With hybrid DFT (HSE06), we obtain for BaSr3H4N4 (Imm2, #44) (remark: doubtful: it includes the strain energy of another functional's geometry) an excess enthalpy over a mechanical mixture of Cmcm SrHN and Cmcm BaHN of 12.27 meV/atom.